triclinic Ag$_2$TaXeF$_{11}$ [No. 1]
functional: HSE06
calculated least direct gap: 2.83 eV

cubic manganese aluminum carbide Mn$_3$AlC [No. 221]
functional: r²SCAN
density: 5.46 g/cm³
energy above competing phases: -8 meV/atom
cohesive energy: 4.36 eV/atom
states at Fermi level: 0.52 per eV per atom

monoclinic aluminum vanadium oxide Al$_2$V$_3$O$_6$ [No. 12]
functional: r²SCAN+U
formation energy: -2.62 eV/atom

hexagonal RbBC$_7$ [No. 187]
functional: r²SCAN+rVV10
density: 2.43 g/cm³
energy above competing phases: -53 meV/atom
cohesive energy: 6.91 eV/atom